Computed values

formula, case, theory, remark, "transition-state destabilization relative to the clean surface, both energies referenced to the gas (positive = less stable) [eV]"
(CH3)2NNH2* dissociation to CH3N(CH2)NH2* and H* on Ir(111) with 1.9 preadsorbed methylcyclopentadienyl groups per nm², slab cell with a surface area of 1.61 nm², optB88-vdW//rev-vdW-DF2, the same calculation in rev-vdW-DF2 missed its lab check on clean surfaces' barriers; the clean surface's cell may differ in width, 0.52
decomposition of adsorbed SiH2I2 to adsorbed SiH2I and adsorbed I on silicon-terminated NbSi2(10-12) with 13.7 preadsorbed silicon atoms per square nanometer, slab cell with a surface area of 1.53 nm², rev-vdW-DF2, this method missed its lab check on clean surfaces' barriers; the layer has a lower arrangement that the search missed; it binds differently on the clean surface, 1.09
reaction chd* → cyclo[CH2CHCHCHCHCH]* + H* on Rh(111) precovered with 1.9 acac per nm², "1.57 nm² cell, acac: acetylacetonate, chd: 1,3-cyclohexadiene", RPBE//rev-vdW-DF2, the clean surface's cell may differ in width; the clean surface's value is doubtful, 0.83
decomposition CH3OH* → CH3* + OH* at 1.3 (Cp) nm⁻² precoverage on Ru(0001), slab cell with a surface area of 1.59 nm², optB88-vdW//rev-vdW-DF2, "the same calculation in rev-vdW-DF2 missed its lab check on clean surfaces' barriers; a structure isn't fully relaxed; a lower path, on which other bonds change too, may exist; the clean surface's cell may differ in width", -0.13
reaction Ti(C6H6)2* → Ti(cyclo[CCHCHCHCHCH])(C6H6)* + H* on Si-terminated C54-TiSi2(111) precovered with 8.8 Cl per nm², slab cell with a surface area of 1.82 nm², optB88-vdW//rev-vdW-DF2, "the same calculation in rev-vdW-DF2 missed its lab check on clean surfaces' barriers; the layer has a lower arrangement that the search missed; the barrier may be far too high, as the path may not begin at the reactant's lowest pose; the surface itself rearranges; the layer rearranges into a higher form than its reference, and a lower one may exist; may include a further rebuilding of the surface; only an estimate, as no saddle converged; it binds differently on the clean surface", -0.12
the reaction SiH3N(CH3)2* → N(CH3)2* + SiH3* on Si-terminated tetragonal MoSi2(112) precovered with 1.8 C6H6 per nm², 1.65 nm² cell, r²SCAN+rVV10//rev-vdW-DF2, "the same calculation in rev-vdW-DF2 missed its lab check on clean surfaces' barriers; the barrier may be too high, as the path starts above the reactants' lowest state; the surface itself rearranges; the clean surface's cell may differ in width", 1.15
HI(ads) → H(ads) + I(ads) on Mo(110) at 10.7 nm⁻² F precoverage, slab cell with a surface area of 1.12 nm², RPBE//rev-vdW-DF2, "the layer has a lower arrangement that the search missed; the layer rearranges into a higher form than its reference, and a lower one may exist; the saddle is mainly another motion than the bond's breaking; the clean surface's value is doubtful; the top lies below the separated reactants or products", 0.18
"dissociation of adsorbed SiH2I2 into adsorbed SiH2I and I on the O-covered, Si-terminated Mo3Si(110) surface (17.0 O nm⁻²)", slab cell with a surface area of 1.35 nm², optB88-vdW//rev-vdW-DF2, "the same calculation in rev-vdW-DF2 missed its lab check on clean surfaces' barriers; the layer has a lower arrangement that the search missed; the surface itself rearranges; counts from the reactant's rearranged layer; the top may be too high, as its layer is in a higher form than the reactant's; the search may have missed a lower arrangement of the layer; may include a further rebuilding of the surface; only an estimate, as no saddle converged; it binds differently on the clean surface", 1.48
the reaction Ni(CH2CHCH2)(Cp)* → Ni(cyclo[CCHCHCHCH])(CH2CHCH2)* + H* on Si-terminated NiSi2(111) precovered with 15.6 Ni per nm², 1.15 nm² cell, RPBE//rev-vdW-DF2, it binds differently on the clean surface, -0.05
reaction Ni(CH2CHCH2)(Cp)* → Ni(CH2CHCH2)* + (Cp)* on Al/Ni-terminated NiAl(110) precovered with 2.1 CH3CH(CH2)CH3 per nm², slab cell with a surface area of 0.94 nm², r²SCAN+rVV10//rev-vdW-DF2, the same calculation in rev-vdW-DF2 missed its lab check on clean surfaces' barriers; DFT didn't follow the whole path; the clean surface's value is doubtful; it binds differently on the clean surface, -0.56